Computed values

Task: estimate the PBEsol on HSE06 geometries result for Os on the Zr site in monoclinic zirconium(IV) oxide (charge -3, spin 1/2, about C1 symmetry, nucleus: Zr with 7 O at 2.05 to 2.36 Å, 3.65 Å from the atom with the most spin) (remark: hardly checked against measurements for such a metal; this charge is never the stable one; the isotropic part lacks core polarization).
Answer: axial ⁹¹Zr hyperfine coupling b (A∥ = a + 2b) -0.88 MHz

Q: What does HSE06 give for Sc on the Hf site in ordered Hf0.5Zr0.5O2 in Pc (polar orthorhombic phase, Hf and Zr in alternate (001) planes, charge +1, spin 1, about C1 symmetry, nucleus: Zr with 7 O at 2.10 to 2.24 Å, 2.16 Å from the atom with the most spin) (remark: a lower, rearranged state exists; the isotropic part lacks core polarization)?
A: The axial ⁹¹Zr hyperfine coupling b (A∥ = a + 2b) is 0.29 MHz.